Computed values

Pd5CdAs (P4/mmm) (r2SCAN structure) was studied in HSE06 + Boltzmann transport with a constant mean free path (remark: not checked against measurements), where its transverse orbital magnetoresistance Δρ/ρ at Bλ = 100 T nm (averaged over three axes) equals 1.4 %, its transverse orbital magnetoresistance Δρ/ρ at Bλ = 1000 T nm (averaged over three axes) equals 38 %, its longitudinal orbital MR ratio [ρ(B) − ρ(0)]/ρ(0) at Bℓ = 100 T nm, three-axis mean equals 0.48 % and its longitudinal orbital MR ratio [ρ(B) − ρ(0)]/ρ(0) at Bℓ = 1000 T nm, three-axis mean equals 9.9 %. Within HSE06, wurtzite-structure GaN containing 8.33 at.% calcium and 8.33 at.% germanium relative to total cations (single-domain, fully relaxed Ga40Ca4Ge4N48 supercell, one special quasi-random structure) (remark: the same calculation in r2SCAN+rVV10 missed its lab check) is found to have a piezoelectric strain coefficient d33 of 3.3 pm/V, a piezoelectric strain coefficient d31 of -1.6 pm/V, a piezoelectric strain coefficient d15 of -3.7 pm/V and a d33,f (clamped film, along c) of 2.31 pm/V.